First-principles data

## Ba-In-Sn compound Ba3InSn8 (space group P3m1, trigonal)
r2SCAN results
⟨q_Bader⟩(Ba): 1.19 e
⟨q_Bader⟩(In): 0.03 e
⟨q_Bader⟩(Sn): -0.45 e

## Ti-Mn-Pt compound Ti2MnPt9 (space group P4/mmm, tetragonal)
r2SCAN results
⟨q_Bader⟩(Ti): 1.70 e
⟨q_Bader⟩(Mn): 1.10 e
⟨q_Bader⟩(Pt): -0.50 e

## KNbI3Cl3 (space group R3m)
r2SCAN+rVV10 results
⟨q_Bader⟩(K): 0.90 e
⟨q_Bader⟩(Nb): 2.15 e
⟨q_Bader⟩(I): -0.43 e
⟨q_Bader⟩(Cl): -0.58 e

## thallium yttrium actinium telluride (Tl3Y2AcTe6) (space group C2/m, monoclinic)
r2SCAN+rVV10 results
⟨q_Bader⟩(Tl): 0.49 e
⟨q_Bader⟩(Y): 1.86 e
⟨q_Bader⟩(Ac): 1.89 e
⟨q_Bader⟩(Te): -1.18 e

## LaAu3F12 (space group R-3c)
r2SCAN results
⟨q_Bader⟩(La): 2.47 e
⟨q_Bader⟩(Au): 1.58 e
⟨q_Bader⟩(F): -0.60 e

## Y-Rh-Au compound Y4Rh3Au (space group P4/mmm, tetragonal)
r2SCAN results
⟨q_Bader⟩(Y): 1.64 e
⟨q_Bader⟩(Rh): -1.66 e
⟨q_Bader⟩(Au): -1.59 e

## La-Cu-Zn compound La2Cu2Zn (space group Cmmm, orthorhombic)
r2SCAN results
⟨q_Bader⟩(La): 1.27 e
⟨q_Bader⟩(Cu): -0.79 e
⟨q_Bader⟩(Zn): -0.96 e

## cesium protactinium chloride (Cs2PaCl7) (space group C2/c, monoclinic)
r2SCAN+rVV10 results
⟨q_Bader⟩(Cs): 0.88 e
⟨q_Bader⟩(Pa): 2.69 e
⟨q_Bader⟩(Cl): -0.64 e